Calculated properties

CrVAs2Cl2 (P-6m2) by LDA → spin polarisation near the Fermi level 29.20 %
WReSe2Te2 (P3m1) by r2SCAN → density of states within about 0.2 eV of the Fermi level 0.312 states/eV per atom, spin polarisation near the Fermi level 91.71 %, largest spin moment on one atom 1.031 μB